Computed values

With r²SCAN, we obtain for the zirconium osmium silicide ZrOsSi (No. 62) a single-crystal elastic constant C44 of 140 GPa, a single-crystal elastic constant C55 of 130 GPa and a single-crystal elastic constant C66 of 111 GPa.
Calculations on intermetallic Sr2AgIn4Al3 (No. 115) with r²SCAN yield an avg. Bader vol. (Sr) of 21.0 Å^3, an avg. Bader vol. (Ag) of 25.2 Å^3, an avg. Bader vol. (In) of 31.1 Å^3 and an avg. Bader vol. (Al) of 20.1 Å^3.
With r²SCAN, we obtain for intermetallic Y3ScNi8 (No. 160) an average interband contribution to Im(ε) in the 800–2500 nm range of 54.
Calculations on intermetallic Pd4Zn2GaSn (No. 123) with r²SCAN yield an unscreened plasma energy of the conduction electrons of 7.41 eV, a lowest bare plasma energy over all polarisations of 7.33 eV, a lowest plasmon frequency of 12.84 eV, a plasmonic FOM (−Re ε/Im ε) at 633 nm of 1.3, a solar absorptance of an opaque sample of 29 % and a daylight transmission at 10 nm thickness of 56 %.